Simulation summary

## Ta3TiRu4 (space group Im-3m)
RPA@r2SCAN results
remark: doubtful: the cell and its end members may not have kept one structure
energy of mixing ΔE_mix (reference states: TiRu and TaRu, both in space group Pm-3m): 0.156 meV/atom